| compound | system | theory | remark | coverage Γ of lowest E per molecule (tested at 2.25, 2.63 and 3.16) [molecules/nm²] |
|---|---|---|---|---|
| bare Cu(100) | ordered monolayer of the phosphonic acid C10H6F17O3P (R-PO(OH)2 → RPO3H* + ½ H2, R = 1H,1H,2H,2H-perfluorodecyl) | r²SCAN+rVV10 on rev-vdW-DF2 geometries | this kind of calculation missed its lab check | 2.63 |